NiAgAl2(11-20) surface in R-3m, #166, 7.0 Å film / WC / specific surface energy: 1.55 J m⁻²
B2NP in R3m, (11-20) surface, 7.2 Å film / r2SCAN meta-GGA / specific surface energy: 0.57 J m⁻²
ZrWC(11-20) surface in P3m1, #156, 6.3 Å film / PET-MAD-S 1.6 (machine-learned potential) / specific surface energy: 2.97 J m⁻²
IrAgSi2 in Pmn21, (100) surface, 7.1 Å film / DFT (PBEsol) / specific surface energy: 1.09 J m⁻²
Al2PAs(11-20) surface in P3m1, #156, 15.7 Å film / DFT (PBEsol) / specific surface energy: 0.79 J m⁻²
AuInSn in C2/m, (001) surface, 11.6 Å film / r2SCAN meta-GGA / specific surface energy: 0.42 J m⁻²
CdZnS2(11-20) surface in R3m, #160, 3.9 Å film / DFT (PBEsol) / specific surface energy: 0.33 J m⁻²
CdZnTe2(110) surface in I-42d, #122, 4.4 Å film / DFT (PBEsol) / specific surface energy: 0.26 J m⁻²
C49 TiSi2 in Cmcm, (001) surface, 8.9 Å film / PET-OMAD-S (machine-learned potential) / specific surface energy: 1.85 J m⁻²
NiIn4 in Ccce, (110) surface, 11.1 Å film / MACE-MPA-0 (machine-learned potential) / specific surface energy: 0.57 J m⁻²
VW2Si6(001) surface in Fmmm, #69, 6.8 Å film / DFT (PBE) / specific surface energy: 2.23 J m⁻²
indium sulfide(0001) surface in R-3c, #167, 8.9 Å film / PBEsol+D3(BJ) (remark: doubtful: it includes the strain energy of another functional's geometry) / specific surface energy: 0.32 J m⁻²
titanium monosilicide(010) surface in Cmmm, #65, 14.6 Å film / MACE-MPA-0 (machine-learned potential) / specific surface energy: 1.22 J m⁻²
MgScGaO4 in R3m, (11-20) surface, 8.2 Å film / DFT (PBE) (remark: doubtful: it includes the strain energy of another functional's geometry) / specific surface energy: 1.17 J m⁻²
α-magnesium hydride(001) surface in P42/mnm, #136, 4.5 Å film / r²SCAN+D4 (remark: doubtful: it includes the strain energy of another functional's geometry) / specific surface energy: 0.94 J m⁻²
Ni3Sn2 in Pnma, (001) surface, 8.2 Å film / PET-OMat-S (machine-learned potential) / specific surface energy: 1.16 J m⁻²